First-principles data

zinc-blende SiGe (F-43m), Sn on Ge's site next to a vacancy of Si, an ordered alloy, charge +1, spin 1/2, about Cs symmetry, nucleus: Sn with 3 Si at 2.68 to 2.71 Å, part of the defect, 3.21 Å from the atom with the most spin by r2SCAN on HSE06 geometries (remark: sensitive to the k-mesh; rough, as it's sensitive to the k-mesh; the isotropic part lacks core polarization) -> ¹¹⁹Sn isotropic hyperfine parameter 122 MHz, A_dip(¹¹⁹Sn) (A∥ = A_iso + 2A_dip) 15.2 MHz
wurtzite gallium nitride, Mg_Ga–Ca_Ga complex, charge -1, spin 1/2, about Cs symmetry, nucleus: Ca with 4 N at 2.21 to 2.26 Å, part of the defect, 2.23 Å from the atom with the most spin by PBEsol on HSE06 geometries (remark: the isotropic part lacks core polarization) -> ⁴³Ca Fermi contact coupling 1.15 MHz, anisotropic ⁴³Ca hyperfine constant b (A∥ = a + 2b) -6.52 MHz
c-indium(III) oxide, vanadium atom occupying an In lattice site, charge +1, spin 1/2, on the In site with 6 O at a mean 2.19 Å, about C2 symmetry, nucleus: In with 6 O at 2.11 to 2.38 Å, 3.39 Å from the atom with the most spin, mean of 2 alike by DD-PBE0 on HSE06 geometries -> NQCC of ¹¹⁵In -109 MHz, net unpaired spin inside the atomic Voronoi polyhedron 0.001 electrons
hydroxylated α-Al2O3(1-102) surface with 4.1 terminal and 4.1 bridging OH groups per nm², C atom (bonded to 3 H and C; 3.3 Å above the adsorbate-free surface's top heavy atom) of intact adsorbed acetylacetone (enol), surface coverage 0.82 nm⁻² by HSE06 ΔSCF on r2SCAN+rVV10 geometries (remark: not checked against measurements; at best metastable, as a reacted form is lower) -> C 1s CLS (zero at C attached to 3 H and C in gas-phase acacH, with a heavy-atom bond length of 1.50 Å) 0.06 eV
SiHMe3 adsorbed on Si(111), with one Cl on each top Si atom, non-dissociative adsorption, θ = 0.87 nm⁻² by RPBE-D3//r2SCAN+rVV10 (remark: not checked against measurements) -> E_ad (negative values indicate attraction to the surface) -0.30 eV
the gas-phase protolysis ZrCl4 + CH3C(O)OH → Zr(CH3C(O)O)Cl3 + HCl by ωB97M-V//ωB97X-D3(BJ) -> Eckart tunneling correction factor for the highest transition state at 100 °C 1, Eckart tunneling correction factor for the highest transition state at 200 °C 1, Eckart tunneling correction factor for the highest transition state at 300 °C 1, Eckart tunneling correction factor for the highest transition state at 400 °C 1
H_i in a-In-Zn-O (In:Zn = 1:3), 153-atom cell, configuration 7 by r2SCAN + transition-state theory (remark: a learned potential made the glass; not checked against measurements) -> isotope ratio of diffusion coefficients D_H/D_D at T = 100 °C 1.2, isotope ratio of diffusion coefficients D_H/D_D at T = 200 °C 1.2
CH on Ir(100) by rev-vdW-DF2 (remark: this method missed its lab check) -> formation energy (reference species: CH4(g), H2(g)) 0.16 eV
H3O⁺ attack on Si(SiH3)2F-SiH3 (a molecular model of silicon) in water with hydrolysis of the Si–Si bond, 1 M etchant, 3 more waters treated explicitly, associative channel by PBE0-D3(BJ)/SMD//B3LYP-D4 (remark: this method missed its lab check; no saddle was found, so a constrained structure stands in for it; probably too high, as the hydronium must stay beside the bond) -> G_rel of the 1st TS (forming Si–O bond, 25 °C, zero at separated reactants) 114.3 kJ mol⁻¹
an O vacancy near the interface of amorphous La2O3 on amorphous SiO2, 4.9 Å into the amorphous La2O3 from interface 1, at a site bonded to 4 La by HSE06 (remark: one site in one model; shallow levels aren't counted; includes a wider rearrangement of the stack; the carrier is trapped on other atoms nearby; a lower structure may be missing) -> stable charge state at the a-La2O3 VBM 2 e, stable charge state at the CBM of amorphous La2O3 -2 e
reaction Ru(Me-amd)2(CO)2* → Ru(CH3NC(CH3)NCH2)(Me-amd)(CO)2* + H* on Al-terminated RuAl(100) precovered with 14.9 Al per nm², 1.61 nm² cell, Me-amd: N,N'-dimethylacetamidinate by rev-vdW-DF2 (remark: the surface itself rearranges; the layer is metastable) -> breaking C-H bond distance at the TS 1.94 angstrom, absolute value of the transition-state imaginary frequency, frozen slab 561 cm^-1, Q_ads^TS (Bader, net) -4.23 e, ZPE(TS) − ZPE(reactant state) -0.24 eV
Ge(111) surface with each topmost Ge atom bonded to one H atom, etch step (*Ge)GeF3 + HCl(g) → *GeH + GeClF3(g) (HCl breaking the last Ge-Ge back bond; once the site has reacted with 2 HF), A_cell = 1.25 nm² by r2SCAN+rVV10 (remark: not checked against measurements; may include the relief of strain in an etched pit) -> ΣE(isolated products) − ΣE(isolated reactants) 0.05 eV, energy of the adsorbed products relative to the separated reactants -0.28 eV, E_des of the gaseous product 0.33 eV
Si2N2O (Cmc21), Ni on Si's site, charge +1, spin 5/2, about C1 symmetry, nucleus: Si with 1 O at 1.61 Å and 3 N at 1.71 to 1.74 Å, 3.09 Å from the atom with the most spin, mean of 2 alike by PBEsol on HSE06 geometries (remark: the isotropic part lacks core polarization) -> ²⁹Si isotropic hyperfine coupling constant 3.16 MHz, ²⁹Si anisotropic HFCC A_aniso (A∥ = A_iso + 2A_aniso) -0.38 MHz
anation of aqueous [GeF2(H2O)] by F⁻ to give [GeF3]⁻ and H2O by LC-ωPBE-D3(BJ)/SMD//B3LYP-D4 with no outer waters (remark: the same calculation in ωB97M-V/SMD missed its lab check; the method's mean absolute error on like measurements is 10.4 log units) -> decadic logarithm of the complexation constant at 25 °C 19.5
initial complex formed between ReCl5 and SiH2 in the gas phase en route to the insertion product Re(SiH2Cl)Cl4, in the S = 1 spin state by PW6B95-D3(BJ)//ωB97X-D3(BJ) (remark: not checked against measurements; strong spin-orbit coupling is left out) -> H − H(separated reactants) at 298 K -129.7 kJ mol⁻¹
GaN:Al (P63mc, [Al] = 2.7×10²¹ cm⁻³, 6.25% of Ga sites), without spin-orbit coupling, periodic arrangement of neutral dopant atoms, undoped bulk r2SCAN cell dimensions by HSE06 on r2SCAN geometries (remark: not checked against measurements) -> Ω_cell × rms electron–dopant matrix element M_kk′ for k and k′ 0.61 Å⁻¹ apart at 1.21 eV from the band edge 17 eV Å³
amorphous GaZnO_x (Ga/Zn = 1/2), O atom (bonded to 1 Ga and 3 Zn; 2.82 Å from the defect) (the higher in coupling of 2 such) at an O vacancy (charge 0; the missing O was bonded to 4 Zn; nearest metals Zn at 1.5 Å, Zn at 1.6 Å, Zn at 1.9 Å, Zn at 2.2 Å and Zn at 3.1 Å) by r²SCAN (remark: such values missed their lab check; a learned potential made the glass) -> ¹⁷O NMR quadrupolar coupling parameter C_Q 2.31 MHz, quadrupole asymmetry parameter η 0.71
amorphous InZnO_x (In/Zn = 1/5), Zn atom (with a share of the trapped electrons; neighbours O at 1.87 and 2.00 Å; nearest metal Zn at 2.35 Å; 1.99 Å from the defect) at an O vacancy holding one H (charge -1; as H on metal; the missing O was bonded to 1 In and 3 Zn; nearest metals Zn at 1.9 Å, Zn at 2.0 Å, Zn at 2.1 Å, In at 2.6 Å and Zn at 3.1 Å) by LAK ΔSCF on r2SCAN geometries (remark: not checked against measurements; a learned potential made the glass; metals trap two of the electrons, and in HSE06 such forms are almost never as stable as charge +1; without the cell's charged background, about 0.2 eV higher per unit of positive charge) -> Zn 2p core-level binding energy shift relative to the Zn average in the defect-free film 0.49 eV
bilayer of α-In2Se3-type Al2Te3 (fourfold side down) in AbBcA AbBcA stacking, stacking written from the bottom layer up, anion sites capitalized by HSE06-D3(BJ) on r2SCAN+rVV10 geometries (remark: not checked against measurements; rough, as the gap is nearly or fully closed) -> potential step ΔV (upper minus lower vacuum) -2832.7 mV
Sc in place of one Rh atom 0.8 Å below the Si-terminated MnP-type RhSi(011) surface, axes b < a < c, Sc relaxes off the site by RPBE on rescaled rev-vdW-DF2 geometries (remark: the same calculation in rev-vdW-DF2 missed its lab check on pure metals) -> reaction energy ΔE for host + Sc(s) → Sc-substituted host + Rh(s) 0.82 eV, segregation energy relative to the equivalent site 3.3 Å below the surface (negative if this site is favored) -0.15 eV
cubic zirconium nitride (ZrN) (Fm-3m, #225), niobium on a zirconium site at a coherent twin boundary on (111) passing through the cation plane by r²SCAN (remark: not checked against measurements; the reference site may not be converged) -> segregation energy at the site closest to the fault plane (negative = bound) -0.041 eV, change in fault energy per 1% of sites, estimated for a dilute random solid solution 0.4 mJ/m²
dissociation of adsorbed CH3OH to adsorbed CH3 and OH on the Ru(10-15) surface with C2H5 preadsorbed at a coverage of 5.9 nm⁻², slab cell with a surface area of 1.35 nm² by RPBE//rev-vdW-DF2 (remark: the layer has a lower arrangement that the search missed; the search may have missed a lower arrangement of the layer; the clean surface was searched harder than the layer) -> change in apparent activation energy relative to the clean surface, both measured from the gas phase 1.63 eV
ordered Hf0.5Zr0.5O2 (Pc, #7), H_i–V_O complex, O site, CN = 1 Hf + 2 Zr, ⟨d⟩ = 2.11 Å, M = 0 μB (q = +1) and 1 μB (q = 0) by DD-r2SCAN (remark: one charge is never the lowest (negative U); such barriers missed their lab check, and real ones can be far lower) -> Marcus barrier for conduction-band electron capture by the +1 charge state 0.00 eV
gas-phase RuCl2(CO)2 + CH4 → RuH(CH3)Cl2(CO)2 oxidative addition transition state, 2-step reaction in the singlet state, step 1 by ωB97X-D3(BJ) -> C-H internuclear distance for the bond broken in going from reactants to products 1.10 angstrom, C–H Mayer BO (bond cleaved in the reaction) 0.99, r(Ru–C) for the bond made in the reaction 3.59 angstrom, Ru-C MBO (bond formed on reaction) 0.03, r(Ru–H) for the bond made in the reaction 3.26 angstrom, Ru-H MBO (bond formed on reaction) 0.00
gas-phase protolysis TaH2Cp2(OH) + H2O → TaHCp2(OH)2 + H2 by PBE0-D3(BJ)//ωB97X-D3(BJ) (remark: the same calculation in ωB97M-V missed its lab check on activation energies; part of the path wasn't followed, so the barrier may be higher) -> ΔH‡ (298 K, singlet path, vs. separated reactants) 87.2 kJ mol⁻¹
F-43m ZnTe containing 5.6×10²⁰ cm⁻³ of I_Te defects (3.12% of Te sites), periodically arranged neutral impurities, cell dimensions from r2SCAN+rVV10 for the undoped crystal, no spin-orbit interaction by HSE06 on r2SCAN geometries (remark: not checked against measurements) -> position of the L conduction-band minimum relative to E_c before doping 0.396 eV, doping-induced shift of the L valley relative to the conduction band edge 0.012 eV
adatom of Ni on the S face of free-standing Janus 2H-MoSSe monolayer by rev-vdW-DF2 -> lowest-energy charge state for a mid-gap Fermi level 0.00 e
Si0.75Ge0.25(110)/SiO2 heterostructure with the Si0.75Ge0.25 epitaxially strained to Si, O atom (bonded to 2 Si at 1.61 Å with an angle of 140°; 3.8 Å from the defect's centre; 3.5 Å into the amorphous SiO2 from the interface) at a Si dangling bond (backed by three Si, a centre of the Pb family) with added F (charge 0; 0.3 Å into the Si0.75Ge0.25 from the interface) in a stack by HSE06 ΔSCF (remark: atoms' shifts narrowly missed their lab check; one small model of the interface) -> O 1s CLS vs. mean BE inside defect-free a-SiO2 -0.25 eV
uncoated W2N(001) in the tetragonal β-Mo2N structure type, ordered monolayer of the amine C12H27N (R-NH2 → RNH2*, R = dodecyl), molecules packed at 3.64 per nm², 2 to a cell by BEEF-vdW on rev-vdW-DF2 geometries (remark: not checked against measurements; the uncoated surface has a lower, rebuilt form) -> energy change per molecule on reaction of the gas with the uncoated surface (negative if energy is released) -1.74 eV
(01-12) facet of InF3, ligand transfer F* + AlCl3 → Cl* + AlFCl2, which hands Cl to a top In atom (originally bonded to 6 F), 1.17 nm² slab cell by rev-vdW-DF2//r2SCAN+rVV10 (remark: r2SCAN+rVV10 missed its lab check on barriers; a higher saddle may lie on the way; a lower path may exist) -> activation barrier relative to the adsorbed state 0.59 eV, energy of the TS referenced to the separated reactants -1.63 eV, reverse barrier height referenced to the adsorbed products 0.12 eV
NO on the clean wurtzite ZnO(10-10) surface, non-dissociative adsorption, θ = 0.75 nm⁻² by r2SCAN+rVV10 -> surface preparation energy (distortion to the adsorption geometry) 0.10 eV, adsorbate preparation energy 0.00 eV, interaction energy between the distorted adsorbate and distorted surface -0.70 eV, E_ads,nl (nonlocal dispersion part of the adsorption energy) -0.13 eV, ΔZPVE upon adsorption 0.04 eV, highest adsorbate harmonic frequency 1874 cm^-1
the 180° domain wall on (11-20) in wurtzite Al0.583Lu0.417N, the armchair inversion boundary, one random arrangement of 240 sites by PBEsol on r2SCAN+rVV10 geometries (remark: not checked against measurements) -> σ_DW 180 mJ/m², average domain wall migration barrier per unit area for a one-step advance of a flat wall 153 mJ/m²